Simulation summary

a study of an altermagnet's splitting in HSE06 (with r²SCAN's k-mesh correction) run on cobalt trifluoride (C2/c, monoclinic) finished: mean altermagnetic splitting in HSE06 = 0.055 eV
a test of r²SCAN+U's magnetic order (no splitting calculated) run on BaLaCrTiO6 (F-43m, cubic) finished: mean altermagnetic splitting in HSE06 = 0.000 eV
a test of r²SCAN+U's magnetic order (no splitting calculated) run on MoBO3 (R-3c, rhombohedral) finished: mean altermagnetic splitting in HSE06 = 0.000 eV
a test of r²SCAN+U's magnetic order (no splitting calculated) run on CsSr2Cr2F11 (I4/mmm, tetragonal) finished: mean altermagnetic splitting in HSE06 = 0.000 eV
a test of r²SCAN's magnetic order (no splitting calculated) run on Li3OsO4 (P2_1/c, monoclinic) finished: mean altermagnetic splitting in HSE06 = 0.000 eV
a test of r²SCAN+U's magnetic order (no splitting calculated) run on Co2F5 (C2/c, monoclinic) finished: mean altermagnetic splitting in HSE06 = 0.000 eV
a study of an altermagnet's splitting in HSE06 (with r²SCAN+rVV10's k-mesh correction) run on Fe2VS4 (Pc, monoclinic) (remark: from a coarse k-mesh) finished: mean altermagnetic splitting in HSE06 = 0.036 eV
a study of an altermagnet's splitting in HSE06 (with r²SCAN's k-mesh correction) run on LiSr2FeN2 (P4_2/mnm, tetragonal) finished: mean altermagnetic splitting in HSE06 = 0.060 eV